r2SCAN+rVV10 shifted to the HSE06 gap gives CdI2-type SiS2 [P-3m1] a calculated onset above band gap of 0.90 eV, an onset of direct absorption at 10 per μm of 4.58 eV, a direct absorption at 589 nm of 0.00 per μm and an efficiency of an ideal solar cell 0.5 μm thick by direct absorption of 2.8 %. r2SCAN shifted to the HSE06 gap predicts that LiMnP [P4/nmm] has a calculated onset above band gap of 0.41 eV, an onset of direct absorption at 10 per μm of 2.21 eV, a direct absorption at 589 nm of 8.7 per μm and an efficiency of an ideal solar cell 0.5 μm thick by direct absorption of 19.0 %. r2SCAN+U+rVV10 shifted to the HSE06 gap predicts that Rb₂TlCrBr₆ [P2₁/c] has a calculated onset above band gap of 0.02 eV, an onset of direct absorption at 10 per μm of 2.62 eV, a direct absorption at 589 nm of 0.00 per μm and an efficiency of an ideal solar cell 0.5 μm thick by direct absorption of 9.9 %. r2SCAN shifted to the HSE06 gap predicts that NaCuP₂O₇ [Cc] has a calculated onset above band gap of 0.09 eV, an onset of direct absorption at 10 per μm of 2.47 eV, a direct absorption at 589 nm of 0.00 per μm and an efficiency of an ideal solar cell 0.5 μm thick by direct absorption of 15.8 %. r2SCAN shifted to the HSE06 gap with spin–orbit coupling gives Sr₅CaTe₆ [C2/m] a calculated onset above band gap of 0.84 eV, an onset of direct absorption at 10 per μm of 3.30 eV, a direct absorption at 589 nm of 0.00 per μm and an efficiency of an ideal solar cell 0.5 μm thick by direct absorption of 3.5 %. r2SCAN+rVV10 shifted to the HSE06 gap gives orthorhombic Sb₂Se₃ a calculated onset above band gap of 0.10 eV, an onset of direct absorption at 10 per μm of 1.84 eV, a direct absorption at 589 nm of 26 per μm and an efficiency of an ideal solar cell 0.5 μm thick by direct absorption of 29.7 %. r2SCAN shifted to the HSE06 gap gives Li₄RaN₂ [I4₁/amd] a calculated onset above band gap of 0.47 eV, an onset of direct absorption at 10 per μm of 2.47 eV, a direct absorption at 589 nm of 5.7 per μm and an efficiency of an ideal solar cell 0.5 μm thick by direct absorption of 19.4 %. r2SCAN+rVV10 shifted to the HSE06 gap predicts that InGaBr₂ [P2₁/m] has a calculated onset above band gap of 0.41 eV, an onset of direct absorption at 10 per μm of 2.82 eV, a direct absorption at 589 nm of 3.0 per μm and an efficiency of an ideal solar cell 0.5 μm thick by direct absorption of 19.1 %. r2SCAN+rVV10 shifted to the HSE06 gap gives Cs₃RbK₂As₂ [P3m1] a calculated onset above band gap of 0.38 eV, an onset of direct absorption at 10 per μm of 1.65 eV, a direct absorption at 589 nm of 40 per μm and an efficiency of an ideal solar cell 0.5 μm thick by direct absorption of 15.3 %. r2SCAN+rVV10 shifted to the HSE06 gap gives Rb₂Pu₂ZrS₆ [C2/m] a calculated onset above band gap of 0.16 eV, an onset of direct absorption at 10 per μm of 2.84 eV, a direct absorption at 589 nm of 0.00 per μm and an efficiency of an ideal solar cell 0.5 μm thick by direct absorption of 14.5 %. r2SCAN+rVV10 shifted to the HSE06 gap gives Sr₆Se₅ [C2/m] a calculated onset above band gap of 0.21 eV, an onset of direct absorption at 10 per μm of 1.61 eV, a direct absorption at 589 nm of 18 per μm and an efficiency of an ideal solar cell 0.5 μm thick by direct absorption of 20.2 %. r2SCAN+U shifted to the HSE06 gap gives BaMo₂O₃(PO₄)(P₂O₇) [Cc] a calculated onset above band gap of 0.28 eV, an onset of direct absorption at 10 per μm of 2.14 eV and an efficiency of an ideal solar cell 0.5 μm thick by direct absorption of 14.7 %.